When a neutral Si vacancy (V(Si)) (site 2 of 2) in Na2Si2Se5 (Cmcm, orthorhombic) (36-atom host supercell, chemical potentials taken from the elemental phases) is calculated with PW91 (remark: doubtful: it includes the strain energy of another functional's geometry), the defect formation enthalpy ΔHf is 3.54 eV. When a neutral N-on-C antisite in HfZrCN (R3m) (28-atom cell, from the pure elements) is calculated with PET-OMat-S (machine-learned potential), the defect formation enthalpy ΔHf is -1.61 eV.